HfZrAg in #129, Au dopant on an Ag site (AuAg), 1 out of 8 by r2SCAN+SOC => N(E) within ~0.4 eV of E_F 0.892 states/eV per atom